Calculated properties

With r2SCAN+rVV10, we obtain for Ba2Ge2BN [#40] a formation energy of -0.94 eV per atom.

With r2SCAN+rVV10, we obtain for TlSbO3 [P6322] a formation energy of -1.43 eV per atom.